Computed values

Compound; System; Functional; Remark; Bader charge on C in the ground state [e]; q_Bader(C) with the core hole (hole charge included) [e]; Increase in the adsorbate's Bader electron population with the core hole (an overestimate of the charge transfer)
(0001)-oriented crystalline SiO2 (α-quartz) with 9.7 geminal surface hydroxyls per nm²; "C atom (in C3H10N, which has no bond to the surface; bonded to 2 H, N and C) of reacted HNEtMe (turned into C3H10N (with H from the slab, with no bond to the surface)), coverage 0.70 × 10¹⁴ cm⁻²"; r2SCAN on r2SCAN+rVV10 geometries; other products may be lower; 0.34; -0.74; 0.08